DFT results

[RPBE] N3≡Ga• dangling bond near the SiO2/GaN polar-face interfaces, 0.7 Å into the GaN from interface 1, the Ga face, (0001), of GaN against SiO2, total charge 0, reaction: Ga• + H2S → Ga-SH + H (remark: one path at one site in one model; a route with other bond changes is lower; the released atom ends up bonded, not free; more than one step, with one saddle converged; not checked against measurements): transition-state energy, ETS, with the bare neutral dangling bond and H2S in the gas phase as the energy zero = 2.50 eV